Calculated properties

optB88-vdW//rev-vdW-DF2 predicts that Si3H8 adsorbed on Si-terminated NbSi2(10-12) (remark: the same calculation in rev-vdW-DF2 missed its lab check; some starts fell apart, so it may be short-lived) has a ΔE_ads (negative for stable adsorption) of -1.12 eV and a formation energy (reference species: SiH4(g), H2(g)) of -0.92 eV.
HISS predicts that an O vacancy near the SiO2/Si0.5Ge0.5(001) interface, Si0.5Ge0.5 coherently strained to Si (0.7 Å from interface 2 in a-SiO2, coordinated by 2 Si) (remark: one site in one model; one charge is only metastable; the same calculation in HSE06 missed its lab check) has a thermodynamic charge transition level ε(+2/+1) referenced to the Si0.5Ge0.5 valence band maximum of -0.40 eV, a thermodynamic charge transition level ε(+2/0) referenced to the Si0.5Ge0.5 valence band maximum of -1.10 eV and a thermodynamic charge transition level ε(+1/0) referenced to the Si0.5Ge0.5 valence band maximum of -1.79 eV.
rev-vdW-DF2//r2SCAN+rVV10 gives the reaction O-HfCl3* + OH → O-HfCl2(OH)* + Cl (ligand's substitution by a radical; following O-H* + HfCl4 → O-HfCl3* + HCl; the grafted Hf is bonded to one O and one OH of the surface) on alpha-cristobalite SiO2 (101) surface, single silanol coverage 4.9 /nm² (A = 1.63 nm² per surface cell) (remark: not checked against measurements; a lower path may exist; the saddle may be that of another motion) an energy of the transition state above the separated reactants of -0.98 eV and a reverse reaction barrier relative to the adsorbed product state of 0.01 eV.
r2SCAN on r2SCAN+rVV10 geometries gives a surface Al atom (bonded to 3 N and H; 0.1 Å below the adsorbate-free surface's top heavy atom) beside reacted SiHMe3 (split into C2H7Si (on Al and N) and CH3 (on Al)) on bare (10-10) face of AlN (θ = 1.08 nm⁻²) (remark: other products may be lower) a Bader charge on Al in the ground state of 2.36 e and an atoms-in-molecules (AIM) charge on Al with the core vacancy present and its charge counted of 2.58 e.
DFT (LDA) gives anatase-type TiO2 containing 1 oxygen vacancy and 2 Ti-site Dy for every 16 formula units (lowest-energy config. found, stress = 0, SG Pm, ideal anatase axes a ≤ b) (remark: the same calculation in r2SCAN+rVV10 missed its lab check; the anatase cell is probably only metastable; functionals disagree on whether it's polar; the cell is polar, so this may be a frozen ferroelectric's response) a soft-mode wavenumber along a of 33 cm⁻¹, a frequency of the b-polarised soft phonon of 107 cm⁻¹, a soft-mode frequency along the c axis of 359 cm⁻¹, a soft-mode fraction of the ionic dielectric constant along a of 0.59, a fraction of the b-axis ionic permittivity due to the soft mode of 0.13 and a soft-mode fraction of the ionic dielectric constant along c of 0.12.
LAK on r2SCAN geometries predicts that an O atom (bonded to 2 Ga and 1 Zn; 3.02 Å from the defect) at interstitial H (charge -1; as H on metal; nearest metals Zn at 1.7 Å, In at 1.9 Å, Zn at 2.6 Å, Ga at 2.8 Å and Ga at 3.0 Å) in amorphous InGaZnO4 (cooled at 270 K/ps) (remark: such values missed their lab check; a learned potential made the glass; usually not the lowest form at this charge) has a ¹⁷O NMR quadrupolar coupling parameter C_Q of 4.79 MHz.
RPBE predicts that N sitting interstitially at the (211) twin boundary in WSi2 (C11b structure) (one solute per 0.85 nm² of boundary area) (remark: not checked against measurements) has an energy of the solute at its most stable segregation site minus that at an interstitial site in bulk WSi2 of -1.88 eV.
r2SCAN on r2SCAN+rVV10 geometries gives the reaction Si-N + HCl → Si-Cl + H-N of one molecule with one Si-N bond in hydrogenated amorphous SiCN with 39 atomic percent hydrogen (simulated as Si36N22C28H54) (at one reaction site screened for a low transition-state energy, with a 1.77 Å bond, first shell of attacked Si: 2 N and 2 C, of leaving N: 1 H and 2 Si at 116° and 118° from that bond) (remark: the same calculation in r2SCAN+rVV10 missed its lab check on reaction energies; the glass is a bond-switching model; the molecule falls apart with no barrier; the attacked bond doesn't fully break) a reaction energy relative to the gas-phase molecule and the pristine glass (negative = exothermic) of -0.64 eV.